First-principles data

Q: What does r2SCAN+rVV10 give for a surface Zr atom (bonded to 6 O, and to Cl of the adsorbate; 1.6 Å below the adsorbate-free surface's top heavy atom) beside the adsorbed product of the step O-H* + TaCl5 → O-TaCl4* + HCl on hydroxylated monoclinic ZrO2(-111), with 4.5 bridging OH per nm² (coverage 0.75 per nm²) (remark: the product may have lower forms)?
A: The d_min(Zr–O) is 2.00 Å, the largest bond length d(Zr–O) is 2.58 Å and the substrate–adsorbate bond distance d(Zr–Cl) is 2.68 Å.